Simulation summary

Q: What does optB88-vdW give for the (100) surface of IrCoGeSi (P21) (9.4 Å film)?
A: The work function φ is 4.6 eV.

Task: estimate the DFT (PBEsol) result for a chalcopyrite BeSnP$_2$(110) slab (3.8 Å film).
Answer: ionization potential 5.4 eV

Task: estimate the rVV10 result for a rock-salt ZrN(001) slab (13.7 Å film) (remark: doubtful: it includes the strain energy of another functional's geometry).
Answer: surface energy σ 1.6 J m⁻²

Q: What does HSE06@PBE give for a freestanding sheet of litharge (PbO) (2 layers)?
A: The ionization potential is 5.0 eV.

Q: What does DFT (r2SCAN) give for the (110) surface of KNaSe (F-43m) (5.2 Å film)?
A: The conduction band minimum below the vacuum level is 1.3 eV.

Q: What does DFT (PBEsol) give for a rhombohedral CdHgSTe(11$\bar{2}$0) slab (No. 160) (6.6 Å film)?
A: The conduction band minimum below the vacuum level is 4.4 eV.

Task: estimate the DFT (r2SCAN) result for neutral V$_{Sc}$ (site 4 of 4) in monoclinic Sc$_7$InN$_8$ (No. 12) (32-atom cell) (remark: doubtful: the moment doesn't fit the electron count, so bands are partly filled on this k-mesh).
Answer: net magnetic moment of the simulation cell (spin only) 1.25 μ_B and largest local magnetic moment (spin contribution) 0.202 μ_B

Q: What does DFT-LDA give for a trigonal GaAl$_2$Sb$_3$(11$\bar{2}$0) slab (No. 156) (6.6 Å film) (remark: doubtful: it includes the strain energy of another functional's geometry)?
A: The surface energy σ is 0.7 J m⁻².

Q: What does DFT (PBEsol) give for zircon-type TbVO$_4$?
A: The net magnetic moment μ is 1.0 μB per atom.

Q: What does PBE+D3 give for a sheet of Sb4Se3S3 (remark: doubtful: the cell and its end members may not have kept one structure)?
A: The alloy formation energy referenced to the corresponding Sb$_2$S$_3$ and Sb$_2$Se$_3$ sheets is 6.427 meV atom⁻¹.

Q: What does DFT (PBE) give for the (110) surface of NbMoCr2N2 (P4mm) (4.2 Å film) (remark: doubtful)?
A: The mean NN distance is 2.029 Å, the film thickness (nucleus to nucleus) is 2.380 Å and the separation of the closest pair of atoms is 1.969 Å.

Q: What does PET-OMat-S (machine-learned potential) give for monoclinic Co$_2$Cu (No. 10)?
A: The lowest Γ-point phonon frequency excluding acoustic modes (imaginary reported as negative) is 104.3 cm-1.

Task: estimate the PBE+D3(BJ) result for neutral V$_{As}$ in hexagonal Li$_3$As (No. 191) (32-atom cell) (remark: doubtful: the moment doesn't fit the electron count, so bands are partly filled on this k-mesh).
Answer: net magnetic moment of the simulation cell (spin only) 0.889 μ_B and largest local magnetic moment (spin contribution) 0.017 μ_B

Q: What does DFT (PBEsol) give for monoclinic VNbO$_5$ (No. 10)?
A: The ΔH$_f$ is -2.4 eV atom⁻¹.

Q: What does DFT (PBEsol) give for a tetragonal TiSb$_2$(101) slab (No. 140) (8.7 Å film)?
A: The density of electronic states g(E) within roughly 0.2 eV on either side of the Fermi level is 0.680 states/eV per atom.

In experiments on bulk ZnO (P63mc), the band gap is 3.2 eV (bulk).
Q: What does DFT-LDA give for a wurtzite ZnO(10$\bar{1}$0) slab (11.4 Å film)?
A: The calculated minimum vertical band gap is 0.867 eV.